crystal	symmetry	system	theory	N(E) within ~0.2 eV of E_F [states/eV per atom]
Y3Sb2S	No. 164	-	HSE03	0.263
Zn5PtY6	No. 65	(010) slab, 7.4 Å slab	r2SCAN+SOC	0.848